First-principles data

gaseous VO2(OH)⁺, doublet, cation of: hydroxodioxovanadium by ωB97X-D3(BJ) => highest Hirshfeld spin population on one lone O on the central V 0.95, Hirshfeld spin population on the hydroxo ligand 0.02